InGaZnO₄ (amorphous, low density, 5.24 g/cm³), O atom (bonded to 1 Ga and 3 Zn; 2.61 Å from the defect) at an O vacancy holding one H (charge -1; as H on metal; the missing O was bonded to 1 Ga and 2 Zn; nearest metals Zn at 1.6 Å, Ga at 1.7 Å, Zn at 2.1 Å, Zn at 2.8 Å and Zn at 3.7 Å) by HSE06 on r2SCAN geometries (remark: such values missed their lab check; a learned potential made the glass; it may ionize in a larger cell; metals trap two of the electrons, and in HSE06 such forms are almost never as stable as charge +1) -> ¹⁷O C_Q 3.65 MHz
amorphous In-Ga-Zn-O (In:Ga:Zn = 1:3:2), O atom (bonded to 2 Ga and 1 Zn at 1.79 to 2.05 Å), defect-free, melt-quenched sample 1 by LAK on r2SCAN geometries (remark: such values missed their lab check; a learned potential made the glass; the sign means little, as η is near 1) -> ¹⁷O C_Q -5.03 MHz
amorphous In-Ga-Zn oxide (In:Ga:Zn = 2:3:1), O atom (bonded to 2 Ga and 1 Zn; 3.05 Å from the defect) at an O vacancy (charge 0; the missing O was bonded to 1 In and 2 Ga; nearest metals In at 1.4 Å, Ga at 2.0 Å, Ga at 2.5 Å, Zn at 3.5 Å and Ga at 3.5 Å) by HSE06 on r2SCAN geometries (remark: such values missed their lab check; a learned potential made the glass) -> ¹⁷O C_Q 5.54 MHz
amorphous In-Ga-Zn-O (In:Ga:Zn = 1:1:2), O atom (bonded to 1 In, 1 Ga and 2 Zn; 3.80 Å from the defect) at an O vacancy holding one H (charge -1; as H on metal; the missing O was bonded to 1 Ga and 2 Zn; nearest metals Zn at 1.6 Å, Zn at 1.9 Å, Ga at 2.0 Å, Zn at 2.9 Å and Ga at 3.3 Å) by HSE06 on r2SCAN geometries (remark: such values missed their lab check; a learned potential made the glass; it may ionize in a larger cell; metals trap two of the electrons, and in HSE06 such forms are almost never as stable as charge +1) -> ¹⁷O C_Q 3.88 MHz